compound; space group; case; functional; remark; result
Ru occupying W sites at the coincidence-lattice interface of tetragonal WSi₂(110) against N-terminated TiN(111); -; areal solute density 1/0.71 nm⁻², commensurate 4:9 surface cells, θ = 0.2°, ε(TiN) = 1.2%, 0.4%; RPBE; "not checked against measurements; an idealized interface, with no sites tried inside the TiN"; segregation energy from a substitutional site in bulk WSi2 (negative if bound) (most stable site) -1.33 eV
arsenic vacancy (V_As) in the vicinity of the Al₂O₃/In₀.₅Ga₀.₅As(110) interface; -; distance into In₀.₅Ga₀.₅As from interface 1 of 5.0 Å, interface 1 being the upper (110) face of In₀.₅Ga₀.₅As against Al₂O₃, neighbours 2 Ga + 2 In; HSE06; "one site in one model; a metastable level; includes a wider rearrangement of the stack; this method missed its lab check; includes rebonding"; mass-weighted displacement ΔQ between the charge states (0/-1) 14.7 amu^½ Å
V_O+N near the a-Al₂O₃/SnO(001) interface; -; within SnO, 2.7 Å from interface no. 1; HSE06+D3(BJ); "one site in one model; includes a wider rearrangement of the stack; a lower state of another sort isn't counted; not checked against measurements"; "binding energy (positive if bound) relative to a free N atom (Fermi level at the VBM of SnO) 3.55 eV; binding energy (positive if bound) relative to a free N atom (Fermi level at mid-gap of SnO) 3.91 eV; binding energy (positive if bound) relative to a free N atom (Fermi level at the CBM of SnO) 4.28 eV"
(101)-oriented alpha-cristobalite SiO₂ with a silanol number of 4.9 OH/nm2 (all single silanols); -; "reaction O-ZnCl* + H2O → O-Zn(OH)* + HCl (co-reactant's ligand exchange; following O-H* + ZnCl2 → O-ZnCl* + HCl; the grafted Zn is bonded to one O and one OH of the surface), 1.63 nm² supercell"; r2SCAN+rVV10; -; "highest occupied level of the slab (before the step, relative to vacuum) -7.90 eV; lowest unoccupied level of the slab (before the step, relative to vacuum) -2.11 eV; change in the cell's outward dipole (at the transition state, from the surface before the step) -0.18 e Å"
Ru (elemental ruthenium); No. 194; Cu on a lattice site (Cu_Ru), supercell with 96 lattice sites; r2SCAN; -; "middle principal value of the elastic dipole tensor -2.9 eV; highest principal value of the elastic dipole tensor -1.6 eV"
perovskite BaTiO3 with 1 Y for Ti and 1 interstitial H in 8 formula units; -; lowest arrangement found, stress-free, space group P1, pseudocubic axes a ≤ b ≤ c; LDA; "the same calculation in r2SCAN+rVV10 missed its lab check; the cell is polar, so this may be a frozen ferroelectric's response"; "soft-mode frequency along a 116 cm-1; soft-mode frequency along b 143 cm-1; soft-mode frequency along c 159 cm-1; soft-mode share of the ionic permittivity along a 0.42; soft-mode share of the ionic permittivity along b 0.13; soft-mode share of the ionic permittivity along c 0.24"
monoclinic gallium sesquioxide; -; Li–H defect pair (Li_Ga–Hᵢ), Ga sublattice position coordinated by 4 O atoms, mean separation 1.84 Å, total spin magnetization 1 μB (charge state +2), 2 μB (charge state +1); HSE06; "the same atoms are lower as another defect; the carrier changes its orbital on the way; from an extrapolated curve; such barriers missed their lab check, and real ones can be far lower"; classical capture barrier from the configuration-coordinate curves (electron capture at charge +2) 0.03 eV
a-SiOₓ (x = 1.5, Si₄₄O₆₆ model); -; reaction Si-O + NH3 → Si-NH2 + H-O of one molecule with one Si-O bond, one bond picked for low TS energy, r = 1.63 Å, attacked Si coordination: 3 O + 1 Si, leaving O coordination: 2 Si, angle at leaving atom: 157°; transition-state theory on r2SCAN+rVV10; "not checked against measurements; the glass is a bond-switching model; may be several orders of magnitude too high; the highest of 2 saddles; a higher saddle may lie on the way; no tunnelling or back reaction"; "log10 of the rate constant in s⁻¹ (once the molecule is beside the bond, 25 °C) -9.1; log10 of the rate per bond in s⁻¹ (in equilibrium with the gas at 1 bar, 25 °C) -10.9"